Computed values

We ran r2SCAN meta-GGA on tetragonal Al4Pd2RuFe [P4/mmm] and found that its density is 7.44 g/cm³, its energy above competing phases is 74 meV/atom, its cohesive energy is 4.88 eV/atom and its states at Fermi level is 0.31 per eV per atom. We ran r2SCAN meta-GGA on tetragonal MnHgF4 [I4_1md] and found that its net moment is 0.00 μB/atom. We ran r2SCAN meta-GGA on monoclinic Ca10Cs5Br2Cl2F21 [C2] and found that its density is 3.76 g/cm³, its energy above competing phases is 46 meV/atom and its cohesive energy is 4.91 eV/atom. We ran r2SCAN meta-GGA on the (010) orthorhombic Fe2GeO5 surface [Pbam] and found that its surface energy is 0.91 J/m2.